DFT (r2SCAN) run on Ca3Ag2Zn in P4/mmm, Zr substituting for Ca (next to 4 Ag and 4 Zn), 1 in 12 finished: substitutional energy = 0.28 eV
DFT (r2SCAN) run on Br5ClHgInTl in P1 (remark: doubtful: the cell and its end members may not have kept one structure) finished: mixing enthalpy with respect to P312 TlHgInCl6 and P312 TlHgInBr6 = -1.547 meV per atom
r2SCAN+SOC run on Ag3Sn in I4/mmm finished: DOS within ~0.4 eV of EF = 0.267 states/eV per atom
DFT (PBEsol) run on CMnN2 in R-3m, O incorporated on the N sublattice, 1 in 16 (remark: doubtful) finished: net μ_spin per cell = 0.093 μ_B, maximum atom-resolved spin moment = 4.039 μ_B
vdW-DF-cx run on ScZrRuGa in P4mm, (110) surface, 11.5 Å film (remark: doubtful: it includes the strain energy of another functional's geometry) finished: E_surf = 1.96 J/m2
LDA+U run on H2MnO7P2 in C2/c, Cr incorporated on the Mn sublattice, 1 in 4 finished: net μ_spin per cell = 19 μ_B, maximum atom-resolved spin moment = 4.628 μ_B
r2SCAN+D3(BJ)-ATM run on Al4Zr2C5 in R-3m finished: DOS within ~0.4 eV of EF = 0.150 states/eV per atom
hybrid DFT (HSE06) run on CoFe6Ni3 in P4mm (remark: doubtful: it includes the strain energy of another functional's geometry) finished: enthalpy of formation = -0.11 eV per atom
PET-MAD-S 1.6 (machine-learned potential) run on Ti2CF2, neutral C vacancy in a sheet, 45-atom cell, from the pure elements finished: formation enthalpy = 2.59 eV
SevenNet-0 (machine-learned potential) run on Co4Ge5Hf6Si in Cm finished: Hill shear modulus = 40.79 GPa, Hill-averaged Young's modulus = 113.0 GPa, frequency of the highest optical mode at Γ in the computed cell = 373.8 cm⁻¹, mixing enthalpy with respect to Cmcm Hf3Co2Si3 and Cmcm Hf3Co2Ge3 = -9.137 meV per atom, Poisson's ratio from the Hill-averaged bulk and shear moduli = 0.386, polycrystalline P-wave velocity = 4.449 km/s
HISS run on HfTaCN in R-3m, (11-20) surface, 4.8 Å film (remark: doubtful) finished: DOS within ~0.2 eV of EF = 0.333 states/eV per atom
DFT (r2SCAN) run on Nb3Ru in P4/mmm finished: unit-cell edge length a = 4.556 Å, c = 3.217 Å
DFT-LDA run on Cu2CdSnTe4 in I-42m, Mn substituting for Cu, 25% Mn (remark: doubtful: the moment doesn't fit the electron count, so bands are partly filled on this k-mesh) finished: computed HOMO-LUMO energy gap ΔEHL = 0.000 eV
DFT (PBEsol) run on GeNi5Si in P4/mmm, In incorporated on the Ge sublattice, 1 in 4 finished: substitutional energy = 1.08 eV
hybrid DFT (HSE06) run on Ag3Al3Cu in I4mm, (110) slab, 10.5 Å film (remark: doubtful: the k-mesh, or the interpolation on it, may be too coarse) finished: work function Φ = 4.42 eV
DFT (r2SCAN) run on FeNi2 in Cmcm, (001) slab, 7.0 Å film finished: work function Φ = 4.74 eV
HISS run on Br6CdV2, Ti incorporated on the vanadium sublattice in a sheet, 1 in 10 finished: IP = 6.52 eV
DFT (r2SCAN) run on InLiO6Pb2 in R3 finished: unit-cell edge length a = 5.512 Å, c = 14.61 Å
DFT (r2SCAN) run on CsCl-type AlRu, Sc incorporated on the Ru sublattice, 1 in 16 finished: unit-cell edge length a = 3.003 Å, mean distance between the dopant and its 8 nearest neighbours = 2.750 Å, per-atom volume change ΔV/V0 = 2.081 %
PET-OMAD-S+D3(BJ) (machine-learned potential) run on Al3As5In3P in P1, N incorporated on the P sublattice, 1 in 4 finished: substitutional energy = 0.19 eV
DFT (PBEsol) run on HfRuSi in Pnma finished: volume = 15.5 Å³ per atom
DFT (r2SCAN) run on Cs2I6Ta in Fm-3m, Se incorporated on the I sublattice, 1 in 24 finished: DOS within ~0.4 eV of EF = 0.667 states/eV per atom
DFT-LDA run on Ca2Cu3Ge in P63/mmc, neutral Ca vacancy, 36-atom cell, from the pure elements (remark: doubtful: it includes the strain energy of another functional's geometry) finished: formation enthalpy = 1.96 eV
hybrid DFT (HSE06) run on HfO6TaV in P42nm, (100) slab, 4.7 Å film finished: mean nearest-neighbour distance = 1.884 Å, film thickness (nucleus to nucleus) = 4.344 Å, min. internuclear distance = 1.833 Å
hybrid DFT (HSE06) run on Al2C2NTi5 in R-3m, neutral O in an interstitial position, 40-atom cell finished: DOS within ~0.4 eV of EF = 0.292 states/eV per atom
hybrid DFT (HSE06) run on BaMgSi in Pnma, Al incorporated on the Mg sublattice, 1 in 8 finished: computed largest energy gap near the Fermi level = 0.244 eV, computed HOMO-LUMO energy gap ΔEHL = 0.000 eV
hybrid DFT (HSE06) run on Ag2P4Sr3Zn2 in P-3m1, Si incorporated on the P sublattice (4-fold site), 1 in 16 finished: substitutional energy = 1.79 eV
EAM (force field) run on Cu4Ni2Pt in R3m finished: Hill shear modulus = 54.81 GPa, Hill-averaged Young's modulus = 145.5 GPa, single-crystal elastic constant C11 = 235.5 GPa, single-crystal elastic constant C12 = 106.5 GPa, single-crystal elastic constant C13 = 81.28 GPa, single-crystal elastic constant C33 = 254.5 GPa
hybrid DFT (HSE06) run on CrNa3O4 in I-42m finished: magnetic moment = 0.12 μ_B/atom
DFT (PBEsol) run on CaLa2Te3 in P-3m1, (10-10) surface, 11.7 Å film finished: E_surf = 1.04 J/m2
DFT (r2SCAN) run on Ca2Ge2Pt in C2/m, neutral Pt vacancy, 30-atom cell, from the pure elements finished: formation enthalpy = 2.50 eV
DFT (PBEsol) run on Gd2NbO8Ta in P2 finished: density ρ = 7.986 g/cc, mean nearest-neighbour distance = 1.980 Å, unit-cell edge length a = 5.148 Å, lattice parameter b = 5.465 Å, c = 5.332 Å, β (conventional cell) = 96.73 °